Simulation summary

| Crystal | Symmetry | Theory | Unit cell dimension a [angstrom] | b-axis lattice constant [angstrom] | Lattice parameter c [angstrom] | Theoretical density [g/cc] | Average nearest-neighbor distance [angstrom] | Minimum first-shell coordination distance d$_{min}$ of Sn [angstrom] |
|---|---|---|---|---|---|---|---|---|
| orthorhombic Bi$_2$SnSe$_2$S | Imm2 | DFT-PBE | 4.618 | 6.075 | 11.74 | 7.325 | 2.989 | 2.972 |